Q: What does HSE06 ΔSCF on r²SCAN+rVV10 geometries give for a C atom (in C4H11NSi; bonded to 2 H, N and C; one of 2 alike) of the adsorbed product of the step O-SiH2(NEt2)* + H → O-SiH(NEt2)* + H2 (earlier: SiH2(NEt2)2 binds at O-H and loses NEt2 as HNEt2) on α-cristobalite SiO$_2$(101) slab with single (Q3) silanols at a coverage of 4.9 nm⁻² (at a coverage of 0.61/nm²) (remark: its lab check passed, but had no case like this; the product may have lower forms)?
A: The C 1s binding energy (referenced to the vacuum level of the adsorbate-free surface, calibrated to one measured line) is 291.22 eV.